Computed values

With DFT (r2SCAN), we obtain for ScRuIrSn (space group F-43m) an electrons per atom (filled shells, Sc 3d) of 1.9, a band centre from the Fermi level (filled shells, Sc 3d) of -3.11 eV, an electrons per atom (filled shells, Ru 4d) of 7.6, a band centre from the Fermi level (filled shells, Ru 4d) of -2.62 eV, an electrons per atom (filled shells, Ir 5d) of 8.1 and a band centre from the Fermi level (filled shells, Ir 5d) of -3.50 eV. Calculations on SrGaZr2N4 (space group Cmcm) with DFT (r2SCAN) yield an electrons per atom (filled shells, N 2p) of 4.3 and a band centre from the Fermi level (filled shells, N 2p) of -4.75 eV. With DFT (r2SCAN), we obtain for FeCo3 (space group I4/mmm) an electrons per atom (filled shells, Fe 3d) of 6.7, a band centre from the Fermi level (filled shells, Fe 3d) of -2.90 eV, an electrons per atom (filled shells, Co 3d) of 7.8 and a band centre from the Fermi level (filled shells, Co 3d) of -2.74 eV. With DFT (r2SCAN), we obtain for L12 TiCo3 an electrons per atom (filled shells, Ti 3d) of 3.0, a band centre from the Fermi level (filled shells, Ti 3d) of -2.72 eV, an electrons per atom (filled shells, Co 3d) of 7.8 and a band centre from the Fermi level (filled shells, Co 3d) of -2.46 eV. With DFT (r2SCAN), we obtain for Mg2Au3In (space group P4/mmm) an electrons per atom (filled shells, Au 5d) of 9.8, a band centre from the Fermi level (filled shells, Au 5d) of -5.04 eV, an electrons per atom (filled shells, In 5s) of 1.4, a band centre from the Fermi level (filled shells, In 5s) of -5.50 eV, an electrons per atom (filled shells, In 5p) of 2.4 and a band centre from the Fermi level (filled shells, In 5p) of -4.03 eV. Calculations on La6PtGa2 (space group P-62m) with DFT (r2SCAN) yield an electrons per atom (filled shells, La 5d) of 2.2, a band centre from the Fermi level (filled shells, La 5d) of -1.45 eV, an electrons per atom (filled shells, La 4f) of 0.1, a band centre from the Fermi level (filled shells, La 4f) of -1.15 eV, an electrons per atom (filled shells, Pt 5d) of 8.8 and a band centre from the Fermi level (filled shells, Pt 5d) of -3.49 eV. Calculations on Bi2ZnNiO6 (space group P21/c) with r2SCAN+U yield an electrons per atom (filled shells, Ni 3d) of 8.2, a band centre from the Fermi level (filled shells, Ni 3d) of -3.28 eV, an electrons per atom (filled shells, O 2p) of 5.0 and a band centre from the Fermi level (filled shells, O 2p) of -3.37 eV. Calculations on Ca2AuZn6 (space group P-3m1) with DFT (r2SCAN) yield an electrons per atom (filled shells, Au 5d) of 9.8, a band centre from the Fermi level (filled shells, Au 5d) of -4.94 eV, an electrons per atom (filled shells, Zn 3d) of 10 and a band centre from the Fermi level (filled shells, Zn 3d) of -7.55 eV. With DFT (r2SCAN), we obtain for Ba2Ga2Al3 (space group C2/m) an electrons per atom (filled shells, Al 3p) of 2.4 and a band centre from the Fermi level (filled shells, Al 3p) of -2.71 eV. With r2SCAN+rVV10, we obtain for C36H28N2NiO2 (space group P-1) an electrons per atom (filled shells, C 2p) of 2.8, a band centre from the valence band top (filled shells, C 2p) of -5.57 eV, an electrons per atom (filled shells, O 2p) of 4.7 and a band centre from the valence band top (filled shells, O 2p) of -5.01 eV. With DFT (r2SCAN), we obtain for Co2Ni2Pt3 (space group C2/m) an electrons per atom (filled shells, Co 3d) of 7.6, a band centre from the Fermi level (filled shells, Co 3d) of -3.20 eV, an electrons per atom (filled shells, Ni 3d) of 8.8, a band centre from the Fermi level (filled shells, Ni 3d) of -2.25 eV, an electrons per atom (filled shells, Pt 5d) of 9.0 and a band centre from the Fermi level (filled shells, Pt 5d) of -3.58 eV. Calculations on Ag3SiTe4 (space group I-42m) with r2SCAN+rVV10 yield an electrons per atom (filled shells, Ag 4d) of 9.8, a band centre from the Fermi level (filled shells, Ag 4d) of -4.06 eV, an electrons per atom (filled shells, Si 3p) of 2.5, an electrons per atom (filled shells, Te 5s) of 1.8, a band centre from the Fermi level (filled shells, Te 5s) of -11.25 eV and an electrons per atom (filled shells, Te 5p) of 4.5.